Simulation summary

Cd2TeS (I-42d) / r2SCAN / n (E ⊥ c): 2.564 / index of refraction for c-polarized light: 2.583